DFT results

The band of the Si-H stretch of SiH bonded to three Si (4 modes per cell) at the reacting site before the step Si-H* + RuCp2 → Si-Ru(C5H5)* + CpH on Si(100)-(2×1):H with one H bonded to each Si of every dimer (1.2 nm² per periodic cell) was studied in DFT-PBEsol (remark: not checked against measurements), where its infrared intensity I$_{⊥}$ (per cell, field perpendicular to the surface plane) equals 55 km/mol.

The band of the bend of OH bonded to Si (mixed with the Si-O stretch of OH bonded to Si; motion of the slab's own bonds; the lower in wavenumber of 2 such; one mode per cell) at the reacting site before the step O-SiHCl2* + H2O → O-SiHCl(OH)* + HCl (earlier: SiHCl3 binds at O-H and loses Cl as HCl) on amorphous SiO$_{2}$ surface carrying 4.1 × 10¹⁴ OH/cm² (1.5 nm² per periodic cell) was studied in DFT-PBEsol (remark: not checked against measurements; one small patch, and a learned potential made the glass), where its infrared intensity I$_{⊥}$ (per cell, field perpendicular to the surface plane) equals 2.1 km/mol.